DFT results

Compound; System; Theory; Remark; Shortest Cl(adsorbate)-In(surface) bond length [Å]; Shortest Mo(adsorbate)-O(surface) bond length [Å]; Largest change in molybdenum-chlorine bond length on adsorption [Å]
MoCl5 on the unpassivated (111) face of bixbyite-phase In2O3; coverage 0.56 per nm², intact; r2SCAN+rVV10; "partly dissociated, with a bond stretched by over 18%; at best metastable, as a reacted form is lower in r2SCAN+rVV10; a bond of the surface opens"; 2.56; 1.80; 0.435